Simulation summary

ωB97M-V//r²SCAN+rVV10 predicts that (cyclopentadienyl)tris(dimethylamido)hafnium adsorbed on a full inhibitor layer of benzotriazole (bound by benzotriazole + OH* → C6H4N3* + H2O; 4.2 per nm²), less one molecule per cell, on amorphous HfO2 surface bearing 6.7 OH groups per nm² (1.19 nm² cell) (remark: not checked against measurements; one patch of a glass that a learned potential made) has a molecular adsorption energy (negative if bound) of -0.97 eV.